First-principles data

wurtzite AlN, Zn–Zn complex (Zn_Al–Zn_Al), charge 0, spin 1, about Cs symmetry, nucleus: N with 3 Al at 1.90 Å and 1 Zn at 2.30 Å, 3.16 Å from the atom with the most spin by DD-PBE0 on HSE06 geometries (remark: sensitive to the k-mesh) -> ¹⁴N isotropic hyperfine coupling constant 9.64 MHz, nitrogen-14 anisotropic hyperfine parameter (A∥ − a)/2 15.5 MHz, e²Qq/h (¹⁴N) 5.42 MHz, N↑ − N↓ in the atom's Voronoi cell 0.654 electrons